DFT results

Crystal & Case & Functional & Remark & Minimum bond distance r$_{min}$(Ti–O) [Å] & Maximum Ti–O bond length [Å] \\
\hline
hydroxylated anatase TiO$_2$(001) slab with 4.7 terminally bound OH per nm² of surface & surface Ti atom (bonded to 6 O; 1.5 Å below the adsorbate-free surface's top heavy atom) beside intact adsorbed HfI4, coverage 0.78 per nm² & r²SCAN+rVV10 & the real surface's full reconstruction is left out & 1.88 & 2.13 \\